Computed values

| crystal | symmetry | case | theory | remark | result |
|---|---|---|---|---|---|
| a-InGaZnO₄ | - | Zn atom (bonded to 4 O; 3.92 Å from the defect) at an O vacancy (charge +2; the missing O was bonded to 1 In and 3 Zn; nearest metals Zn at 2.0 Å, Zn at 2.1 Å, In at 2.3 Å, Zn at 2.6 Å and In at 3.2 Å) | DFT-r2SCAN | such values missed their lab check; a learned potential made the glass | quadrupole coupling C_Q of ⁶⁷Zn 29.1 MHz; field-gradient asymmetry η 0.43 |
| clean Si(001)-2×1 | - | band of the Ge-Si stretch of SiH bonded to two Cl and Ge (mixed with the skeletal bend at SiH bonded to two Cl and Ge; one mode per cell) at the reacting site after the step SiH2Cl2(g) → SiHCl2* + H* (at neighbouring atoms of two dimers in one row (bare Ge and bare Ge)), 2.4 nm² cell | DFT-PBEsol | not checked against measurements; the product may have lower forms; rough, from few k-points | infrared intensity (per cell, summed over both in-plane directions) 5.0 km/mol |
| bare Ru(0001) slab | - | reaction FC6H4NH2 → C6H5FN* + H* (by C-H scission), in-plane cell area 1.01 nm², pressure of the gas 10 Pa | transition-state theory on r²SCAN+rVV10 | this method missed its lab check on sticking probabilities; assumes that the H is carried off | log10 of the net rate per site in s⁻¹, ignoring competing reactions (150 °C) 3.8; log10 of the net rate per site in s⁻¹, ignoring competing reactions (250 °C) 4.3; log10 of the net rate per site in s⁻¹, ignoring competing reactions (350 °C) 4.3; log10 of the net rate per site in s⁻¹, ignoring competing reactions (450 °C) 4.3 |
| wurtzite-type GaN with zinc substituted on 8.33% and tin on 8.33% of the cation sites | - | stress-free, Ga₄₀Zn₄Sn₄N₄₈ SQS supercell, one configuration | DFT-HSE06 | not checked against measurements | static permittivity perpendicular to c (at fixed strain) 9.77; static permittivity along c (at fixed strain) 11.12 |
| gaseous FCO | - | name: fluoroformyl radical | binary-encounter-Bethe (BEB) theory on Hartree-Fock orbitals with an ωB97M-V threshold | not checked against measurements | electron-impact ionization rate coefficient (Maxwellian electrons, kT = 2 eV) 2e-17 m³/s; electron-impact ionization rate coefficient (Maxwellian electrons, kT = 3 eV) 2.2e-16 m³/s; electron-impact ionization rate coefficient (Maxwellian electrons, kT = 5 eV) 2e-15 m³/s; electron-impact ionization rate coefficient (Maxwellian electrons, kT = 10 eV) 1.5e-14 m³/s |
| gas-phase ligand exchange MoH2Cp2 + Al(CH3)3 → MoH2(CH3)Cp + Al(CH3)2Cp | - | - | PBE0-D3(BJ)//ωB97X-D3(BJ) | not checked against measurements | reaction enthalpy at 298 K 240.4 kJ/mol |
| the gas-phase dissociation CF2=C=CF2⁻ → C3F3 + F⁻ | - | parent molecule: tetrafluoroallene | ωB97M-V//ωB97X-D3(BJ) | not checked against measurements | dissociation energy at 0 K 2.38 eV |
| free-standing (101) slab of tetragonal (P42/nmc) ZrO₂ with 5 cation layers | - | 1 adsorbed HF per face per 45 Å² surface unit cell, indices based on a 3.6 × 3.6 × 5.2 Å unit cell | one-shot HSE06 on r²SCAN+rVV10 orbitals and geometries | not checked against measurements | surface energy (mean of both faces, relative to the crystal and free HF at 0 K) 0.4 J/m²; energy relative to the bulk monoclinic (P21/c) phase and free HF at 0 K 208.2 meV per cation; energy of the crystal that it was cut from relative to the bulk monoclinic (P21/c) phase 96.6 meV per cation; energy change from the bare film (per HF taken up, negative if favorable) -2.176 eV |
| bare Cu(111) slab | - | reaction HfCl4 → HfCl3* + Cl* at a full inhibitor layer of 3-hexyne (bound by hexyne → C6H9* + ½ H2; 2.7 per nm²), in-plane cell area 1.48 nm², pressure of the gas 10 Pa | transition-state theory on optB88-vdW//r²SCAN+rVV10 | not checked against measurements; the inhibitors move aside, over an unknown barrier; with estimated vibrations | Arrhenius activation energy of the reaction from the adsorbed state (250 °C) 0.50 eV; log10 of the rate constant of the reaction from the adsorbed state in s⁻¹ (250 °C) 8.3; log10 of the reverse rate constant in s⁻¹ (250 °C) 11.4; log10 of the forward rate per site in s⁻¹, ignoring the reverse reaction (250 °C) 3.5 |
| WOF₄(a) + AlH₃(a) → AlH₃F(a) + WOF₃(a) on a W(110) surface | - | - | r²SCAN+rVV10//rev-vdW-DF2 | this method puts whole depositions too far uphill | reaction energy (each species adsorbed separately) -1.80 eV |
| amorphous indium gallium zinc oxide with an atomic ratio of In:Ga:Zn = 2:3:1 | - | O atom (bonded to 3 In; 3.46 Å from the defect) at interstitial H (charge +1; as a hydroxyl; nearest metals Ga at 2.4 Å, In at 2.6 Å, In at 2.9 Å, Zn at 3.0 Å and Ga at 3.1 Å) | HSE06 on r²SCAN geometries | such values missed their lab check; a learned potential made the glass; includes a lasting rearrangement of the glass; the sign means little, as η is near 1 | quadrupole coupling C_Q of ¹⁷O 4.00 MHz |
| amorphous hydrogenated silicon carbonitride (a-SiCN:H) containing 39 at.% hydrogen (Si₃₆N₂₂C₂₈H₅₄ model) | - | one H2O molecule, most stable site in a single supercell, center 2.08 Å from the nearest unperturbed host atom, shortest guest–host distance d(H–H) = 1.69 Å, static | r²SCAN+rVV10 | the glass is a bond-switching model; for the intact gas, which may also react with the glass | Bader charge of the molecule -0.01 e; longest bond length in the molecule 0.973 Å; largest displacement of an atom of the glass 0.32 Å; strain energy of the glass 0.04 eV |
| one Ru adatom on 0.25 ML S/Ir(111) | - | - | r²SCAN+rVV10 | this method missed its lab check on metal adatoms; functionals disagree on its spin; the added element's arrangement is assumed | adsorption energy from the free atom (negative if bound) -4.660 eV |
| Si₃N₄ (amorphous) | - | reaction Si-N + H2 → Si-H + H-N of one molecule with one Si-N bond, single typical site: bond length 1.75 Å, Si under attack with 4 N neighbors, departing N with 3 Si neighbors and angles to the bond of 113° and 123° | rev-vdW-DF2 on r²SCAN+rVV10 geometries | not checked against measurements; a learned potential made the glass | energy of the molecule beside the bond before it reacts (relative to the free gas and the empty glass) 0.99 eV |
| reaction Al(CH₃)Cl₂* → AlCl₂* + CH₃* on Al-terminated γ-TiAl(110) | - | - | optB88-vdW//rev-vdW-DF2 | this method puts whole depositions too far uphill | reaction energy (each species adsorbed separately) 0.34 eV |
| antipolar orthorhombic (Pbca) ZrO2 with Ca on 3.12% of the cation sites and compensating vacancies on 1.56% of the O sites | - | clamped to the polar phase's (111) plane at +1% biaxial strain, in its own lowest orientation, one quasi-random Zr31CaO63 cell | DFT (LDA) | not checked against measurements | shortest edge of the pseudocubic cell 5.024 Å; middle edge of the pseudocubic cell 5.068 Å; longest edge of the pseudocubic cell 5.240 Å |
| aqueous oxidation of the Si-C bond of SiF3-CH3 (a cluster model of a low-k organosilicate) by peracetic acid | - | extra explicit H2O: 3, etchant: 1 mol/L, reaction type: multistep oxidation | B3LYP-D4/C-PCM | this method missed its lab check | Gibbs energy rise at 25 °C (between the two points that set ωB97M-V's barrier) 113.3 kJ/mol |
| reaction Ni(tmeda)Cl2(g) + 3 SiH3N(CH3)2(g) → NiSi2(s) + tmeda(g) + 3 HN(CH3)2(g) + SiCl2(g) + 3 H2(g) | - | tmeda: tetramethylethylenediamine | ωB97M-V with measured sublimation enthalpies and rev-vdW-DF2's formation energy of the solid | this method missed its lab check | reaction enthalpy at 298 K 0.69 eV |
| amorphous In-Zn oxide (In:Zn = 5:1) | - | O atom (bonded to 4 In; 3.04 Å from the defect) at interstitial H (charge -1; as a hydroxyl; nearest metals In at 2.7 Å, In at 2.8 Å, In at 2.8 Å, In at 2.8 Å and In at 2.9 Å) | HSE06 on r²SCAN geometries | such values missed their lab check; a learned potential made the glass; metals trap two of the electrons, and in HSE06 such forms are almost never as stable as charge +1; includes a lasting rearrangement of the glass | quadrupole coupling C_Q of ¹⁷O 1.48 MHz |
| pair of neutral K and Pd atoms in vacuum | - | lowest potential curve found, separated-atom asymptote set to zero | scalar-relativistic MP2 | not checked against measurements | interaction energy (0.7 Å apart) 532.5 eV; interaction energy (0.8 Å apart) 311.2 eV; interaction energy (0.9 Å apart) 186.8 eV; interaction energy (1 Å apart) 115.8 eV; interaction energy (1.1 Å apart) 73.56 eV; interaction energy (1.2 Å apart) 47.04 eV |
| Pca21-phase Hf₀.₅Zr₀.₅O₂ doped with 12.5% Al and 6.25% Ti (cation-site basis) and containing 3.12% compensating O vacancies (O-site basis) | - | zero pressure, single Hf₁₃Zr₁₃Al₄Ti₂O₆₂ SQS realization, lowest switching path found with all atoms free to move independently, 32 f.u. | r²SCAN+rVV10 | not checked against measurements; a more distorted form of the stress-free polar phase is lower | switching barrier 11.2 meV per formula unit |
| ordered Hf₀.₅Zr₀.₅O₂ | Pc | magnesium substitutional on hafnium, polar orthorhombic phase, Hf and Zr in alternate (001) planes, charge -1, spin 1/2, about C1 symmetry, nucleus: O with 1 Hf at 1.99 Å, 1 Zr at 2.08 Å and 1 Mg at 2.16 Å, 2.67 Å from the atom with the most spin | r²SCAN on HSE06 geometries | - | quadrupole coupling eQVzz/h of ¹⁷O -0.74 MHz; net spin on the atom (in its Voronoi cell) 0.059 electrons |
| clean Ge(3 ML)/Si(001)-(2×1) | - | reaction PH3(g) → PH2* + H* (dissociative adsorption) at the two atoms of one dimer (bare Ge and bare Ge), A = 2.36 nm² per surface cell | HSE06-D3(BJ)//r²SCAN+rVV10 | not checked against measurements | adsorption energy before reaction (negative if bound) -1.18 eV; reaction energy (from the separated reactants to the product) -1.60 eV |
| H⁺ fragment ion production via e⁻ + MoH₂F₂ → MoHF₂ + H⁺ + 2e⁻ in the gas phase | - | - | CCSD(T)//ωB97X-D3(BJ) | not checked against measurements; a ground state's spin is unsure | thermochemical threshold energy at 0 K 16.16 eV |